* trigonal RhPd (No. 156): HSE06 hybrid DFT density of states within about 0.2 eV of the Fermi energy 1.009 states/eV per atom, average Fermi velocity 3.838 10⁵ m/s
* ZrTiO4Br4 (C2): r2SCAN+D3(BJ) (remark: doubtful) average electron effective mass 6.01 m₀
* rhombohedral RbTlSe (No. 160), at the lattice parameters of RbTlS: r2SCAN+D3(BJ)-ATM lowest zone-centre optic mode frequency (negative when imaginary) 73.64 cm⁻¹, direction-averaged optical dielectric constant 5.714, directionally averaged long-wavelength refractive index 2.390
* orthorhombic ordered In0.2Al0.8Sb0.2As0.8 (No. 44): HSE06 hybrid DFT lowest zone-centre optic mode frequency (negative when imaginary) 54.91 cm⁻¹
* rhombohedral CsBaF3 (No. 161), at the lattice parameters of FrBaF3: PBE0+SOC (remark: without LO-TO splitting) highest Γ-point phonon frequency 360 cm⁻¹
* monoclinic RbKCaSnO4 (No. 10): DFT (PBEsol) lowest zone-centre optic mode frequency (negative when imaginary) 73.25 cm⁻¹, direction-averaged optical dielectric constant 3.743, directionally averaged long-wavelength refractive index 1.935
* cubic Ba2SrSO6 (No. 225), under 3 GPa: DFT (PBEsol) static relative permittivity 15.4
* rhombohedral CaY2P (No. 166): RPA@r2SCAN heat of formation -0.83 eV/atom
* tetragonal Sb4AlNAs4 (No. 82): r2SCAN meta-GGA average volume per atom 24.9 Å³ per atom
* trigonal Ba2SCl2 (No. 164): rVV10 calculated min. direct gap 3.301 eV
* trigonal GaAl2BP4 (No. 156), biaxially strained by +1.5% in the (0001) plane, cell otherwise fixed: DD-r2SCANH calculated energy gap 1.46 eV
* orthorhombic Mn4Zn3GaSi4 (No. 38): HSE06 hybrid DFT calculated energy gap 0.00 eV